{"formula": "the reaction (CH3)3CNH2* → CH3C(CH2)(CH3)NH2* + H* on Rh(111) precovered with 1.9 acac per nm²", "case": "1.57 nm² cell, acac: acetylacetonate", "xc": "rev-vdW-DF2", "remark": "this method missed its lab check on clean surfaces' barriers; any barrier to entering the layer is left out", "saddle-point energy with respect to the gaseous reactant [eV]": -0.74}
{"formula": "the reaction Al(CH3)3* → Al(CH3)2* + CH3* on Mo(110) precovered with 2.9 (CH3)3CN per nm²", "case": "1.75 nm² cell", "xc": "RPBE//rev-vdW-DF2", "remark": "any barrier to entering the layer is left out", "saddle-point energy with respect to the gaseous reactant [eV]": 1.77}
{"formula": "reaction Ru(CH2CHCHCH2)(PhEt)* → Ru(PhEt)* + CH2CHCHCH2* on Ru(10-15) precovered with 11.8 H per nm²", "case": "1.69 nm² cell, PhEt: ethylbenzene", "xc": "optB88-vdW//rev-vdW-DF2", "remark": "the same calculation in rev-vdW-DF2 missed its lab check on clean surfaces' barriers", "saddle-point energy with respect to the gaseous reactant [eV]": -2.41}
{"formula": "decomposition of surface-bound CH₃CH₂OH to surface-bound CH₂CH₂OH and H on Ir(111) with 2.9 coadsorbed CH₂CHCH₂ per nm²", "case": "1.03 nm² cell", "xc": "rev-vdW-DF2", "remark": "this method missed its lab check on clean surfaces' barriers; any barrier to entering the layer is left out", "saddle-point energy with respect to the gaseous reactant [eV]": 0.27}